Simulation summary

With LAK on r2SCAN geometries, we obtain for an O atom (neighbours Zn at 1.94 Å (which has 4 O), Zn at 1.97 Å (4 O), Zn at 2.04 Å (4 O), In at 2.08 Å (5 O); 2.96 Å from the defect) at an O vacancy holding one H (charge +1; as H on metal; the missing O was bonded to 3 In; nearest metals In at 2.1 Å, In at 2.1 Å, In at 2.2 Å, Zn at 2.9 Å and Ga at 3.4 Å) in amorphous InGaZnO4 (cooled at 3 K/ps) (remark: such values missed their lab check; a learned potential made the glass; the sign means little, as η is near 1) a ¹⁷O C_Q of -2.32 MHz and an EFG asymmetry parameter η of 0.92.
With transition-state theory on HSE06-D3(BJ)//r2SCAN+rVV10, we obtain for the reaction O-H* + Ta(NMe2)5 → O-Ta(NMe2)4* + HNMe2 (Ta(NMe2)5 = pentakis(dimethylamido)tantalum) at a full inhibitor layer of bis(dimethylamino)dimethylsilane (bound by SiMe2(NMe2)2 + H* → SiC4H12N* + C2H7N; 0.7 per nm²) on methylated a-SiO2 representing SiOCH, with surface densities of 2.8 nm⁻² for Si-CH3 and 1.4 nm⁻² for OH (supercell area 1.45 nm², p_gas = 10 Pa) (remark: not checked against measurements; from a constrained structure, not a true saddle; one patch of a glass that a learned potential made; the slab may have a lower form; with estimated vibrations) an Arrhenius activation energy of the reaction from the adsorbed state at 250 °C of 1.11 eV, a log10(k/s⁻¹) from the adsorbed state at 250 °C of 3.2, a log10 of the rate constant of the reverse reaction in s⁻¹ at 250 °C of 2.8 and a log10 of the reaction probability at 250 °C of -9.5.